Computed values

formula, method, remark, Em(Th_Ir–V_Ir) [eV]
diffusion of thorium in bulk iridium, r²SCAN+rVV10, the same calculation in r2SCAN missed its lab check, 2.64